Calculated properties

## α-gallium nitride, Be substituting for Ga adjacent to Ca substituting for Ga (Be_Ga–Ca_Ga), spin magnetic moments of 1 and 0 μB in charge states +1 and 0, respectively
DD-r2SCAN + one-dimensional multiphonon theory with HSE06 coupling results
remark: other routes probably dominate; such values missed their lab check badly, and real capture can be far faster
direct multiphonon electron capture cross-section at 300 K, charge state +1: 2.8e-22 cm²

## amorphous In-Zn-O with In:Zn = 1:2, O atom (bonded to 1 In and 3 Zn; 2.68 Å from the defect) at an O vacancy holding two H (charge +2; as one H on metal and a hydroxyl; the missing O was bonded to 1 In and 3 Zn; nearest metals Zn at 1.9 Å, Zn at 2.0 Å, In at 2.2 Å, Zn at 2.2 Å and Zn at 2.8 Å)
r2SCAN results
remark: not checked against measurements; a learned potential made the glass; without the cell's charged background, about 0.2 eV higher per unit of positive charge; with the core hole its sign may differ
initial-state oxygen 1s core-electron binding energy minus its mean value in the film without defects: 0.71 eV
initial-state O 1s core-level binding energy shift relative to the same atom in the defect-free structure: 0.43 eV

## excess oxygen atom in a-Ni50Zr50, in one cell, at the highest saddle of the easiest endless path, with nearby atoms Ni 1.92, Zr 2.06, Zr 2.10, Zr 2.17 Å away
r2SCAN results
remark: a learned potential made the glass; no mode is imaginary here, as the unstable one also moves the host
O vibrational frequency (frozen host, lowest of three modes): 225 cm^-1
O vibrational frequency (host atoms fixed, middle of three modes): 375 cm^-1
vibration frequency of the stiffest of the three oxygen modes in a static host: 523 cm^-1

## monoclinic gallium oxide, Al substituting for Ga adjacent to Li substituting for Ga (Al_Ga–Li_Ga), charge 0, spin 1, on the Ga site with 4 O at a mean 1.84 Å and the Ga site with 6 O at a mean 2.00 Å, about C1 symmetry, nucleus: Al with 6 O at 1.88 to 1.99 Å, part of the defect, 3.65 Å from the atom with the most spin
HSE06 results
remark: the isotropic part lacks core polarization
principal ²⁷Al hyperfine coupling of smallest magnitude: -8.64 MHz
intermediate-magnitude principal value of the ²⁷Al hyperfine tensor: -10.1 MHz
largest-magnitude principal value of the ²⁷Al hyperfine tensor: -10.5 MHz

## isolated Sn adatom on H-covered Ru(0001) (1 ML H, fcc sites)
RPBE results
remark: the same calculation in r2SCAN+rVV10 missed its lab check on metal adatoms
ΔE_ads from the free atom (negative = exothermic): -2.790 eV

## clean TiN(100) surface, surface N atom (bonded to 5 Ti, and to Si of the adsorbate; 0.3 Å above the adsorbate-free surface's top heavy atom) beside intact adsorbed Si(nPr)(OMe)3, 0.56 nm⁻² coverage
RPBE ΔSCF on r2SCAN+rVV10 geometries results
remark: its lab check passed, but had no case like this
N 1s binding energy (referenced to the Fermi level, calibrated to one measured line): 397.23 eV
N 1s chemical shift referenced to the substrate's own N 1s line: 0.01 eV

## HfZrO4 (space group Pc), Al on Zr's site next to La on Hf's site, polar orthorhombic phase, Hf and Zr in alternate (001) planes, charge -1, spin 1/2, about C1 symmetry
PBEsol on HSE06 geometries results
remark: this charge is never the stable one
total spin population on the Al atoms: 0.00 electrons
total spin population on the Hf atoms: -0.01 electrons
total spin population on the La atoms: 0.01 electrons
total spin population on the O atoms: 1.00 electrons
total spin population on the Zr atoms: 0.00 electrons

## monoclinic hafnium oxide, Al substituting for Hf adjacent to Al substituting for Hf (Al_Hf–Al_Hf), charge -1, spin 1/2, about C1 symmetry, nucleus: O with 1 Al at 1.92 Å and 1 Hf at 2.18 Å, with the most spin
HSE06 results
remark: this charge is never the stable one
principal component of A(¹⁷O) with the smallest absolute value: 54.6 MHz
principal component of A(¹⁷O) with the second-largest magnitude: 55.7 MHz
¹⁷O principal hyperfine coupling constant (largest in magnitude): -290 MHz
core contribution to the ¹⁷O Fermi contact term: 98.4 MHz